rhombohedral Nb2Mn3Ni intermetallic (R-3m) by DFT (r2SCAN) → E_above_hull 38 meV/atom